{"compound": "trigonal Sn3SSeTe", "space_group": "#156", "system": "(11-20) slab, 8.5 Å thick", "method": "r2SCAN meta-GGA", "surface energy σ [J m-2]": 0.1}
{"compound": "MnP-type platinum monogermanide", "system": "(100) slab, 5.7 Å thick", "method": "PET-OMAD-S (machine-learned potential)", "surface energy σ [J m-2]": 1.5}
{"compound": "TaCu", "space_group": "R-3m", "system": "(10-10) surface, 4.0 Å film", "method": "ADP (force field)", "surface energy σ [J m-2]": 2.2}
{"compound": "Mg3ZnO4", "space_group": "P4/mmm", "system": "(110) surface, 4.3 Å film", "method": "MACE-MPA-0 (machine-learned potential)", "surface energy σ [J m-2]": 0.7}
{"compound": "orthorhombic InGa2P3", "space_group": "#44", "system": "(010) slab, 5.9 Å thick", "method": "WC", "remark": "doubtful: it includes the strain energy of another functional's geometry", "surface energy σ [J m-2]": 0.9}
{"compound": "trigonal SnSeTe", "space_group": "#156", "system": "(11-20) slab, 8.3 Å thick", "method": "r2SCAN meta-GGA", "remark": "doubtful: it includes the strain energy of another functional's geometry", "surface energy σ [J m-2]": 0.3}
{"compound": "3R-copper indium oxide", "system": "(11-20) slab, 6.7 Å thick", "method": "MACE-MPA-0 (machine-learned potential)", "surface energy σ [J m-2]": 0.8}
{"compound": "WMo", "space_group": "Cmmm", "system": "(100) surface, 9.4 Å film", "method": "DFT-LDA", "remark": "doubtful: it includes the strain energy of another functional's geometry", "surface energy σ [J m-2]": 4.2}
{"compound": "cubic PbBi", "space_group": "#225", "system": "(001) slab, 6.4 Å thick", "method": "DFT-LDA", "remark": "doubtful: it includes the strain energy of another functional's geometry", "surface energy σ [J m-2]": 0.3}
{"compound": "InGaNSb", "space_group": "R3m", "system": "(11-20) surface, 7.7 Å film", "method": "r2SCAN meta-GGA", "surface energy σ [J m-2]": 0.3}
{"compound": "orthorhombic La2OS2", "space_group": "#62", "system": "(010) slab, 8.2 Å thick", "method": "PET-MAD-S 1.6 (machine-learned potential)", "surface energy σ [J m-2]": 0.9}
{"compound": "Tl2WCl6", "space_group": "Fm-3m", "system": "(111) surface, 11.6 Å film", "method": "DFT-LDA", "remark": "doubtful: it includes the strain energy of another functional's geometry", "surface energy σ [J m-2]": 0.1}
{"compound": "tetragonal ordered PbS0.5Se0.5", "space_group": "#123", "system": "(110) slab, 6.0 Å thick", "method": "PET-OMAD-S (machine-learned potential)", "surface energy σ [J m-2]": 0.2}
{"compound": "trigonal BAlAsSb", "space_group": "#156", "system": "(11-20) slab, 7.5 Å thick", "method": "PET-MAD-S 1.6 (machine-learned potential)", "surface energy σ [J m-2]": 0.2}
{"compound": "orthorhombic TaTiO4", "space_group": "#65", "system": "(010) slab, 13.6 Å thick", "method": "MACE-MPA-0 (machine-learned potential)", "surface energy σ [J m-2]": 0.4}
{"compound": "hexagonal TaSiC2", "space_group": "#186", "system": "(11-20) slab, 6.4 Å thick", "method": "MACE-MPA-0 (machine-learned potential)", "surface energy σ [J m-2]": 1.7}
{"compound": "LaCuOSe", "space_group": "P4/nmm", "system": "(100) surface, 8.0 Å film", "method": "LAK", "remark": "doubtful: it includes the strain energy of another functional's geometry", "surface energy σ [J m-2]": 0.8}
{"compound": "hexagonal ThHg2", "space_group": "#194", "system": "(11-20) slab, 9.7 Å thick", "method": "r2SCAN meta-GGA", "surface energy σ [J m-2]": 1.2}
{"compound": "monoclinic TaNSe", "space_group": "#14", "system": "(010) slab, 5.7 Å thick", "method": "PET-OMat-S (machine-learned potential)", "surface energy σ [J m-2]": 0.6}
{"compound": "WNbO4", "space_group": "Cmmm", "system": "(010) surface, 3.5 Å film", "method": "DFT (PBEsol)", "surface energy σ [J m-2]": 1.4}
{"compound": "hexagonal hafnium nitride (HfN)", "space_group": "#186", "system": "(11-20) slab, 5.2 Å thick", "method": "rev-vdW-DF2", "surface energy σ [J m-2]": 1.4}
{"compound": "hexagonal TaPbSe2", "space_group": "#187", "system": "(11-20) slab, 3.5 Å thick", "method": "DFT (PBEsol)", "remark": "doubtful: it includes the strain energy of another functional's geometry", "surface energy σ [J m-2]": 0.9}
{"compound": "gold (Au)", "system": "(111) slab, 18.8 Å thick", "observed": "Au (Fm-3m): mean surface energy 1.41 J/m² (near melting point)", "method": "DFT (PBEsol)", "surface energy σ [J m-2]": 1.0}
{"compound": "zircon-type ScPO4", "space_group": "I41/amd", "system": "(110) surface, 4.7 Å film", "method": "DFT (PBE)", "surface energy σ [J m-2]": 0.7}
{"compound": "orthorhombic NbMoAs2", "space_group": "#44", "system": "(100) slab, 6.7 Å thick", "method": "r2SCAN meta-GGA", "remark": "doubtful: it includes the strain energy of another functional's geometry", "surface energy σ [J m-2]": 2.0}
{"compound": "Ga2CO", "space_group": "P3m1", "system": "(11-20) surface, 10.0 Å film", "method": "SevenNet-l3i5 (machine-learned potential)", "surface energy σ [J m-2]": 1.0}
{"compound": "L12 scandium trialuminide", "system": "(111) slab, 11.8 Å thick", "method": "DFT (PBEsol)", "surface energy σ [J m-2]": 1.4}
{"compound": "tetragonal SrCu2Sb2", "space_group": "#129", "system": "(110) slab, 4.5 Å thick", "method": "SevenNet-0 (machine-learned potential)", "surface energy σ [J m-2]": 0.4}
{"compound": "rock-salt ScSb", "space_group": "Fm-3m", "system": "(001) surface, 11.8 Å film", "method": "DFT (PBE)", "surface energy σ [J m-2]": 0.5}
{"compound": "VCoSi", "space_group": "Pnma", "system": "(100) surface, 8.9 Å film", "method": "PET-MAD-S 1.6 (machine-learned potential)", "surface energy σ [J m-2]": 3.5}
{"compound": "orthorhombic PtPd2Ni3Si3", "space_group": "#38", "system": "(010) slab, 10.6 Å thick", "method": "DFT (PBEsol)", "remark": "doubtful: it includes the strain energy of another functional's geometry", "surface energy σ [J m-2]": 2.1}
{"compound": "cubic CeSn3", "space_group": "#221", "system": "(111) slab, 10.9 Å thick", "method": "r2SCAN+D3(BJ)", "remark": "doubtful: it includes the strain energy of another functional's geometry", "surface energy σ [J m-2]": 0.8}